Simulation summary

grain-boundary O in fcc Cu (Σ13 symmetric tilt, plane (320), axis [001]), solute concentration per unit boundary area: 1.45 nm⁻²
functional: DFT (PBEsol)
remark: the same calculation in r2SCAN missed its lab check
segregation energy from its most stable site in bulk Cu (negative if bound) (most stable site): -1.16 eV